Computed values

harmonic transition-state theory on rev-vdW-DF2 gives the reaction Mo(C6H6)2* + O* → Mo(cyclo[CCHCHCHCHCH])(C6H6)* + OH* on Mo(321) precovered with 10.8 O per nm² (simulation cell of 1.67 nm² in the surface plane) (remark: this method missed its lab check on clean surfaces' barriers; includes a transfer of charge that depends on the cell, and is probably overstated; an adsorbed state may be short-lived; it may split as it lands; the barrier may be too high, as the path starts above the reactants' lowest state; may be too fast, as any rise to the separated fragments isn't counted) a log10 of the forward rate constant in s⁻¹ at 200 °C, per site at unit coverages of -12.2, a log10 of the forward rate constant in s⁻¹ at 300 °C, per site at unit coverages of -8.0 and a log10 of the forward rate constant in s⁻¹ at 400 °C, per site at unit coverages of -5.0.
harmonic transition-state theory on rev-vdW-DF2 predicts that the surface reaction Hf(NH2)I3_ads → HfI3_ads + NH2_ads at the Hf/N-terminated (100) surface of HfN (remark: this method missed its lab check on barriers) has a log10 of the rate constant of the forward reaction in s⁻¹ at 200 °C of -2.1, a log10 of the rate constant of the forward reaction in s⁻¹ at 300 °C of 0.5, a log10 of the rate constant of the forward reaction in s⁻¹ at 400 °C of 2.4 and a log10 k_b (s⁻¹ per site, unit coverages) at 300 °C of 11.8.
harmonic transition-state theory on r²SCAN+rVV10//rev-vdW-DF2 predicts that the reaction HCOOH* + Cl* → HCOO* + HCl* on Ru(0001) precovered with 5.9 Cl per nm² (1.02 nm² cell) (remark: the same calculation in rev-vdW-DF2 missed its lab check on clean surfaces' barriers; the saddle is mainly another motion than the bond's breaking) has a log10 of the forward rate constant in s⁻¹ at 200 °C, per site at unit coverages of 3.3, a log10 of the forward rate constant in s⁻¹ at 300 °C, per site at unit coverages of 4.9, a log10 of the forward rate constant in s⁻¹ at 400 °C, per site at unit coverages of 5.9 and a log10 k_b (s⁻¹ per site, unit coverages) at 300 °C of 6.9.
harmonic transition-state theory on RPBE//rev-vdW-DF2 predicts that the reaction AlH(CH3)2* → Al(CH3)2* + H* on Al/Ni-terminated NiAl(110) precovered with 2.4 dmap per nm² (1.64 nm² cell, dmap: 1-dimethylamino-2-propoxide) (remark: the layer rearranges into a higher form than its reference, and a lower one may exist; an adsorbed state may be short-lived; the layer has a lower arrangement that the search missed; only an estimate, as no saddle converged) has a log10 of the rate constant of the forward reaction in s⁻¹ at 200 °C of 11.8, a log10 of the rate constant of the forward reaction in s⁻¹ at 300 °C of 11.9 and a log10 of the rate constant of the forward reaction in s⁻¹ at 400 °C of 11.9.
harmonic transition-state theory on r²SCAN+rVV10//rev-vdW-DF2 gives the reaction CH3CHC* → CH2CHC* + H* on Si/Ti-terminated Ti5Si3(0001) (remark: the same calculation in rev-vdW-DF2 missed its lab check on barriers; run without spin, with rev-vdW-DF2's change with spin added; the program warned about an electronic state; the barrier may be too low, as DFT didn't follow the whole path) a log10 of the rate constant of the forward reaction in s⁻¹ at 200 °C of 7.2, a log10 of the rate constant of the forward reaction in s⁻¹ at 300 °C of 8.2, a log10 of the rate constant of the forward reaction in s⁻¹ at 400 °C of 9.0 and a log10 k_b (s⁻¹ per site, unit coverages) at 300 °C of -1.6.
harmonic transition-state theory on optB88-vdW//rev-vdW-DF2 predicts that the elementary step CH3O* → HCHO* + H* on the Al/Cu-terminated θ-CuAl2(101) surface (remark: the same calculation in rev-vdW-DF2 missed its lab check on barriers) has a log10 of the rate constant of the forward reaction in s⁻¹ at 200 °C of -5.0, a log10 of the rate constant of the forward reaction in s⁻¹ at 300 °C of -2.0, a log10 of the rate constant of the forward reaction in s⁻¹ at 400 °C of 0.1 and a log10 k_b (s⁻¹ per site, unit coverages) at 300 °C of 3.9.
harmonic transition-state theory on RPBE//rev-vdW-DF2 gives splitting of chemisorbed CH3F into adsorbed CH3 and a fluorine adatom on Si-terminated Mo5Si3(110) (remark: a structure isn't fully relaxed; the reactant is unbound in this method, so this means little) a log10 of the rate constant of the forward reaction in s⁻¹ at 200 °C of 3.9, a log10 of the rate constant of the forward reaction in s⁻¹ at 300 °C of 5.4 and a log10 of the rate constant of the forward reaction in s⁻¹ at 400 °C of 6.5.
harmonic transition-state theory on rev-vdW-DF2 gives the dissociation of SiHN(CH2CH(CH3)(O))(CH3)2* into dmap* and SiH* on the Ni(111) surface (dmap: 1-dimethylamino-2-propoxide) (remark: this method missed its lab check on barriers) a log10 of the rate constant of the forward reaction in s⁻¹ at 200 °C of 10.8, a log10 of the rate constant of the forward reaction in s⁻¹ at 300 °C of 11.2, a log10 of the rate constant of the forward reaction in s⁻¹ at 400 °C of 11.5 and a log10 k_b (s⁻¹ per site, unit coverages) at 300 °C of 7.6.